Calculated properties

Formula; System; Method; Ge-F Wiberg bond order (bond to the leaving group); Intrinsic atomic orbital (IAO) charge on the Ge center [e]; IAO partial charge of the leaving fluorine atom [e]; Wiberg index of the developing Ge···O bond
the first transition state in the aqueous cleavage of the Ge-F bond of Ge(OH)3-F by acid hydrolysis with H3O⁺; "3 further explicit waters, etchant at 1 mol/L, associative path; at this point: Ge-O forms"; ωB97M-V/SMD//B3LYP-D4; 0.63; 1.85; -0.58; 0.08